Simulation summary

Calculations on the gas-phase dissociative electron attachment e⁻ + GeH2Et → GeH2 + C2H5⁻ with r2SCAN-D4//ωB97X-D3(BJ) (remark: not checked against measurements) yield a thermodynamic threshold (T = 0 K) of 2.45 eV. With r2SCAN-D4//ωB97X-D3(BJ), we obtain for the gas-phase dissociative electron attachment e⁻ + Y(MeCp)3 → Y(MeCp)2⁻ + MeCp (remark: not checked against measurements) a thermodynamic threshold (T = 0 K) of 3.34 eV. With r2SCAN-D4//ωB97X-D3(BJ), we obtain for dissociative ionization of gaseous ZnFCl into ZnF + Cl⁺ + 2 e⁻ by electron impact (remark: not checked against measurements) a thermodynamic threshold (T = 0 K) of 17.38 eV. With PBE0-D3(BJ)//ωB97X-D3(BJ), we obtain for the gas-phase dissociative ionization e⁻ + MoCpH(CO) → MoCpH⁺ + CO + 2 e⁻ (remark: not checked against measurements) a thermodynamic threshold (T = 0 K) of 8.20 eV. With CCSD(T)//ωB97X-D3(BJ), we obtain for the gas-phase ion-pair formation e⁻ + PhSH → Ph⁺ + SH⁻ + e⁻ (parent molecule: benzenethiol) (remark: not checked against measurements) a thermodynamic threshold (T = 0 K) of 9.70 eV. Calculations on the gas-phase dissociative electron attachment e⁻ + AlMe2(NEt2) → AlMe(NEt2)⁻ + CH3 with r2SCAN-D4//ωB97X-D3(BJ) (remark: not checked against measurements) yield a thermodynamic threshold (T = 0 K) of 2.41 eV. Calculations on the gas-phase dissociative electron attachment e⁻ + Y(tBu)Cl2 → YCl2 + tBu⁻ with B2GP-PLYP-D3(BJ)//ωB97X-D3(BJ) (remark: not checked against measurements) yield a thermodynamic threshold (T = 0 K) of 2.62 eV. Calculations on electron-impact dissociative attachment of CH2FBr gas forming CH2Br and F⁻ with ωB97M-V//ωB97X-D3(BJ) (remark: not checked against measurements) yield a thermodynamic threshold (T = 0 K) of 1.36 eV. With PBE0-D3(BJ)//ωB97X-D3(BJ), we obtain for the gas-phase dissociative ionization e⁻ + HfCl(NMe2)3 → Hf(NMe2)3⁺ + Cl + 2 e⁻ (remark: not checked against measurements) a thermodynamic threshold (T = 0 K) of 10.84 eV. With B2GP-PLYP-D3(BJ)//ωB97X-D3(BJ), we obtain for the gas-phase dissociative electron attachment e⁻ + Si(vinyl)F → SiF⁻ + C2H3 (remark: not checked against measurements) a thermodynamic threshold (T = 0 K) of 2.87 eV. Calculations on the gas-phase ion-pair formation e⁻ + Si(NMe2)2(OMe) → Si(NMe2)2⁺ + OCH3⁻ + e⁻ with B2GP-PLYP-D3(BJ)//ωB97X-D3(BJ) (remark: not checked against measurements) yield a thermodynamic threshold (T = 0 K) of 8.81 eV. Calculations on the gas-phase dissociative electron attachment e⁻ + AlMe2Br → AlMeBr⁻ + CH3 with CCSD(T)//ωB97X-D3(BJ) (remark: not checked against measurements) yield a thermodynamic threshold (T = 0 K) of 1.82 eV. Calculations on the gas-phase ion-pair formation e⁻ + SiMe3(SMe) → SiMe3⁺ + SMe⁻ + e⁻ with r2SCAN-D4//ωB97X-D3(BJ) (remark: not checked against measurements) yield a thermodynamic threshold (T = 0 K) of 8.24 eV. With ωB97M-V//ωB97X-D3(BJ), we obtain for the gas-phase DEA reaction TaF3(NH2) + e⁻ → TaF2(NH2)⁻ + F (remark: not checked against measurements) a thermodynamic threshold (T = 0 K) of 5.21 eV. With PBE0-D3(BJ)//ωB97X-D3(BJ), we obtain for the gas-phase ion-pair formation e⁻ + CHFBrI → CFBrI⁺ + H⁻ + e⁻ (remark: not checked against measurements) a thermodynamic threshold (T = 0 K) of 11.14 eV. Calculations on e + MoF4Cl → F + MoF3Cl+ + 2e (dissociative ionization, gas phase) with CCSD(T)//ωB97X-D3(BJ) (remark: not checked against measurements; some of this molecule's thresholds have a large triples correction) yield a thermodynamic threshold (T = 0 K) of 13.21 eV. Calculations on the gas-phase dissociative ionization e⁻ + Ru(CO)4(thf) → Ru(CO)3(thf)⁺ + CO + 2 e⁻ (thf: tetrahydrofuran) with B2GP-PLYP-D3(BJ)//ωB97X-D3(BJ) (remark: not checked against measurements) yield a thermodynamic threshold (T = 0 K) of 8.06 eV. Calculations on the gas-phase dissociative electron attachment e⁻ + Si(OMe)4 → Si(OMe)3⁻ + OCH3 with ωB97M-V//ωB97X-D3(BJ) (remark: not checked against measurements) yield a thermodynamic threshold (T = 0 K) of 3.82 eV. With B2GP-PLYP-D3(BJ)//ωB97X-D3(BJ), we obtain for the gas-phase DEA reaction PBr3 + e⁻ → PBr2⁻ + Br (remark: not checked against measurements) a thermodynamic threshold (T = 0 K) of 0.78 eV. With B2GP-PLYP-D3(BJ)//ωB97X-D3(BJ), we obtain for the gas-phase ion-pair formation e⁻ + OtBu → tBu⁺ + O⁻ + e⁻ (parent molecule: tert-butoxyl radical) (remark: not checked against measurements) a thermodynamic threshold (T = 0 K) of 9.13 eV. Calculations on Cl atom loss from gaseous AlCl3(thf) upon electron attachment to leave AlCl2(thf)⁻ as weakly associated fragments (thf: tetrahydrofuran) with B2GP-PLYP-D3(BJ)//ωB97X-D3(BJ) (remark: not checked against measurements) yield a thermodynamic threshold (T = 0 K) of 3.97 eV. With PBE0-D3(BJ)//ωB97X-D3(BJ), we obtain for the gas-phase DI process e⁻ + Co(SiCl3)(CO)4 → 2e⁻ + Co(SiCl3)(CO)3⁺ + CO (remark: not checked against measurements; the double hybrid and the other functionals disagree) a thermodynamic threshold (T = 0 K) of 9.09 eV. Calculations on the gas-phase dissociative ionization e⁻ + AlMe2I → AlMe2 + I⁺ + 2 e⁻ with CCSD(T)//ωB97X-D3(BJ) (remark: not checked against measurements) yield a thermodynamic threshold (T = 0 K) of 13.99 eV. With r2SCAN-D4//ωB97X-D3(BJ), we obtain for the gas-phase dissociative ionization e⁻ + RhCp(py) → Rh(py) + Cp⁺ + 2 e⁻ (py: pyridine) (remark: not checked against measurements) a thermodynamic threshold (T = 0 K) of 12.04 eV.